r2SCAN+rVV10 shifted to the HSE06 gap gives NH4B3H8 (Cmcm, #63) a n_a(589 nm) of 1.62, a RI at 589 nm (along b) of 1.67 and a n (E ∥ c, λ = 589 nm) of 1.70.

r²SCAN gives BaPd3Zn2 (P6/mmm) a mean atomic volume of 18.9 A^3/atom.

r2SCAN+U gives Gd3Fe5O12 (Ia-3d, #230) a CBM effective mass of 1.00 mₑ.

r²SCAN gives Ba2AuSi2 (C2/m, #12) an interband contribution to ε_2 at 3 eV of 10 and an interband contribution to ε_2 at 5 eV of 6.4.

r²SCAN gives Nb2WFe (P4/mmm, #123) a heat of formation of 0.03 eV atom⁻¹.

r²SCAN predicts that Hf2ZrRu (P4/mmm, #123) has a N_5d(E_F) of Hf in states/(eV·Hf atom) of 0.75, a N_4d(E_F) of Zr in states/(eV·Zr atom) of 0.99 and a N_4d(E_F) of Ru in states/(eV·Ru atom) of 0.33.

r²SCAN predicts that Li3NdY2Se6 (C2/m) has a heat of formation of -1.95 eV atom⁻¹.

r2SCAN+rVV10 predicts that Ag2SbSe2S (Cmc2_1, #36) has a calculated energy band gap of 0.00 eV.

r2SCAN+rVV10 predicts that CuPuBr5 (C2/c) has a magnetization of 0.20 T.

r²SCAN predicts that NbNi6Ga (P4/mmm) has a rigidity modulus of 103 GPa, a Young's modulus of elasticity of 266 GPa, a Poisson ratio of 0.30, a theoretical density of 9.27 g/cm3, an inverse volume compressibility of 217 GPa and an A^U of 0.56.

r²SCAN predicts that Zn2SnSiN4 (I-4) has a CBM effective mass of 0.22 mₑ.

r2SCAN+rVV10 gives NiPtBi4 (P2/m, #10) a zz component of the Ni electric-field-gradient tensor in its principal axis system of 0.77 ×10²¹ V/m², a η of the EFG at Ni of 0.40, a modulus of the nickel nuclear quadrupole coupling e²Qq/h of 3.02 MHz and a highest ν_NQR(Ni) of 1.55 MHz.

r²SCAN predicts that MnRu4Al3 (P4/mmm, #123) has a Bader partial charge averaged over Mn sites of 0.73 e, a Bader partial charge averaged over Ru sites of -1.71 e and a Bader partial charge averaged over Al sites of 2.04 e.

r²SCAN gives Ca2Ni2Si (Fdd2, #43) a N_3d(E_F) of Ca in states/(eV·Ca atom) of 0.25, a N_3d(E_F) of Ni in states/(eV·Ni atom) of 0.28 and a N_3p(E_F) of Si in states/(eV·Si atom) of 0.31.

r²SCAN gives Gd3Si2S8At (C2/c, #15) a first-neighbor distance r(Si–S) of 2.11 Å, a first-neighbor distance r(Gd–S) of 2.86 Å and a first-neighbor distance r(Gd–At) of 3.24 Å.

r²SCAN predicts that the 119Sn Mössbauer effect in Nb4GaSnC2 (P-6m2, #187) has an isomeric shift of Sn referred to CaSnO3 or SnO2 of 1.94 mm/s, an electric quadrupole splitting at the tin nucleus of 2.11 mm/s, a zz component of the Sn electric-field-gradient tensor in its principal axis system of -25.4 ×10²¹ V/m² and a η of the EFG at Sn of 0.00.

r²SCAN predicts that LaCeY2N4 (P2/m, #10) has a number of electrons in occupied 5d states per La atom of 1.5, an occupied La 5d band center relative to the Fermi level of -2.74 eV, a number of electrons in occupied 4f states per La atom of 0.2, an occupied La 4f band center relative to the Fermi level of -2.23 eV, a number of electrons in occupied 5d states per Ce atom of 1.6 and an occupied Ce 5d band center relative to the Fermi level of -2.87 eV.

r2SCAN+rVV10 shifted to the HSE06 gap gives In2CrZr2Se6 (C2/m, #12) a refractive index at 39° from [001] at a wavelength of 589 nm of 3.70, an index of refraction at 22° to the a-axis for a wavelength of 589 nm of 3.78 and a RI at 589 nm (along b) of 3.93.

r²SCAN predicts that HfCo8Zn3 (P3m1, #156) has a number of electrons in occupied 5d states per Hf atom of 3.5, an occupied Hf 5d band center relative to the Fermi level of -2.88 eV, a number of electrons in occupied 3d states per Co atom of 7.8, an occupied Co 3d band center relative to the Fermi level of -2.80 eV, a number of electrons in occupied 3d states per Zn atom of 10 and an occupied Zn 3d band center relative to the Fermi level of -7.43 eV.

r²SCAN predicts that Cu3SbSe4 (I-42m, #121) has a zz component of the Sb electric-field-gradient tensor in its principal axis system of 0.44 ×10²¹ V/m², a η of the EFG at Sb of 0.00, a modulus of the antimony nuclear quadrupole coupling e²Qq/h of 5.75 MHz, a highest ν_NQR(Sb) of 1.73 MHz, a zz component of the Se electric-field-gradient tensor in its principal axis system of 34.4 ×10²¹ V/m² and a η of the EFG at Se of 0.07.

r2SCAN+U predicts that K2CaCu6O2(AsO4)4 (C2, #5) has a number of electrons in occupied 4p states per As atom of 1.2, a band center ε_4p − E_VBM of occupied As states of -5.41 eV, a number of electrons in occupied 2p states per O atom of 5.1 and a band center ε_2p − E_VBM of occupied O states of -3.24 eV.

r²SCAN gives Pd2SbTe2 (C2/m) a modulus of the antimony nuclear quadrupole coupling e²Qq/h of 284 MHz, a highest ν_NQR(Sb) of 78.3 MHz, a zz component of the Te electric-field-gradient tensor in its principal axis system of -18.7 ×10²¹ V/m² and a η of the EFG at Te of 0.64.

r2SCAN+rVV10 gives C10H8CoN6O4S2 (P-1, #2) a maximum spin moment within an atomic sphere of 2.48 μB.

r2SCAN+rVV10 gives Rh2Se (Cmcm, #63) a calculated energy band gap of 0.00 eV.